{"formula": "hydroxylated monoclinic HfO₂(1̄11) surface (2.3 terminal OH/nm², 2.3 bridging OH/nm²)", "case": "Hf atom (in Br2Hf; bonded to 2 Br, and to 3 O of the surface) of the adsorbed product of the step O-H* + O-HfBr3* → (O)2HfBr2* + HBr (earlier: HfBr4 binds at O-H and loses Br as HBr), coverage 0.76 per nm²", "xc": "HSE06 ΔSCF on r²SCAN+rVV10 geometries", "remark": "its lab check passed, but had no case like this; the product may have lower forms; less sure for a transition metal in a compound", "core-level Hf 4f7/2 binding-energy shift (relative to the substrate's own line) [eV]": -0.08}